{"formula": "CoCu3 (001) surface", "sg": "Cmcm, no. 63", "case": "thickness t = 5.3 Å", "xc": "MEAM (force field)", "surface energy [J/m2]": 1.50}
{"formula": "Ga6Sb4AsP", "sg": "Cm", "xc": "PBEsol", "volume [Å³/atom]": 25.9}
{"formula": "3R-MoSSe", "case": "free-standing 2D crystal, 2L", "xc": "HSEsol", "remark": "doubtful", "electron affinity [eV]": 4.78}
{"formula": "AlInB10As12", "sg": "Cm, no. 8", "xc": "r2SCAN", "remark": "doubtful: it includes the strain energy of another functional's geometry", "energy of mixing from AlB5As6 and InB5As6 in the Pm structure [meV/atom]": 1.454}
{"formula": "Sn2GeSi", "sg": "P3m1, no. 156", "xc": "PBEsol+D3(BJ)", "density of states within about 0.4 eV of the Fermi level [states/eV per atom]": 0.148}
{"formula": "Li2AgCl3 (010) surface", "sg": "Immm, no. 71", "case": "thickness t = 5.2 Å", "xc": "HSE06", "ionization potential [eV]": 7.01}
{"formula": "CoB (100) surface", "sg": "Pnma, no. 62", "case": "thickness t = 10.2 Å", "xc": "vdW-DF-cx", "remark": "doubtful: it includes the strain energy of another functional's geometry", "surface energy [J/m2]": 3.80}
{"formula": "Pt2CdSn", "sg": "P-6m2", "case": "neutral Sn interstitial, 32-atom cell, from the pure elements", "xc": "SevenNet-l3i5 (machine-learned potential)", "formation energy [eV]": 0.11}